volume diffusion of Re in BCC W was studied in PBEsol (remark: the same calculation in r2SCAN missed its lab check), where its migration barrier of the pair of substitutional Re and a vacancy on W sites equals 1.76 eV.